Calculated properties

Fr2 I2 K2 O1 in I4/mmm | DFT-PBEsol | bulk modulus B: 12 GPa